Calculated properties

Calculations on the (0001) surface of Dy6BiO12 (space group R-3) with r2SCAN (remark: 4f levels left out) yield an ionization potential (IP) of 6.4 eV. Calculations on a (10-12)-oriented NiMg<sub>2</sub>O<sub>3</sub> surface (space group P-3m1) with r2SCAN yield an ionization potential (IP) of 4.4 eV.